NiZrSe5 (P21/m) / r2SCAN+rVV10 / net magnetic moment μ 0.00 μB/atom
nickel tungsten oxide Ni2WO5 (P-1) / r2SCAN+U / formation energy -1.64 eV atom⁻¹